We ran DFT-r2SCAN on RbKMgH4 (I4mm) and found that its volume is 16.5 Å³/atom.
When Cu3VS2Se2 (Cmm2, No. 35) is calculated with PET-MAD-S 1.6 (machine-learned potential), the volume is 20.8 Å³/atom.